First-principles data

Task: estimate the rev-vdW-DF2 result for the band of the antisymmetric C-H stretch of CH3 bonded to Si (4 modes per cell) at the reacting site after the step N-H* + SiMe3Cl → N-SiMe2Cl* + CH4 on (0001) face of beta-Si₃N₄ carrying 6.0 NH₂ sites and 6.0 NH sites per nm² (cell area 1.5 nm²) (remark: not checked against measurements; the product may have lower forms).
Answer: integrated IR absorption intensity per cell, polarised along the surface normal 9.2 km/mol

Task: estimate the rev-vdW-DF2 result for the band of the Si-O stretch of OH bonded to Si (mixed with the bend of OH bonded to Si; the lower in wavenumber of 2 such; one mode per cell) at the reacting site after the step H2O(g) → OH* + H* (at the two atoms of one dimer (bare Si and bare Si)) on bare silicon (001) surface with a 2×1 reconstruction (cell area 2.4 nm²) (remark: not checked against measurements; the product may have lower forms).
Answer: integrated IR absorption intensity per cell, polarised along the surface normal 72 km/mol

Task: estimate the rev-vdW-DF2 result for the band of the O-H stretch of hydrogen-bonded OH bonded to Hf and Si (one mode per cell) at the reacting site after the step O-H* + HfBr4 → O-HfBr3* + HBr on hydroxylated α-cristobalite SiO₂(101) (single silanols, 4.9 OH/nm²) (cell area 1.6 nm²) (remark: not checked against measurements; the product may have lower forms).
Answer: integrated IR absorption intensity per cell, polarised along the surface normal 0.8 km/mol

Task: estimate the r2SCAN+rVV10 result for the band of the bend of GeH bonded to three Ge (the lower in wavenumber of 2 such; one mode per cell) at the reacting site after the step O-H* + Hf(NMe2)4 → O-Hf(NMe2)3* + HNMe2 on Ge(100)-(2×1), with one OH and one H on each dimer, and every OH on the same side of the row (1.3 nm² cell) (remark: not checked against measurements; this method's intensities are noisy on Si and Ge, and weak ones by twofold or more; the product may have lower forms).
Answer: integrated IR absorption intensity per cell, polarised along the surface normal 0.7 km/mol